Computed values

TASK run on V_O–2H complex near the interface of a-HfO2 on a-In2O3, 0.6 Å into the amorphous In2O3 from interface 1 (remark: one site in one model; shallow levels aren't counted; the passivant doesn't stay bonded at the defect; includes a wider rearrangement of the stack) finished: only stable charge state within the gap of amorphous In2O3 = 4 e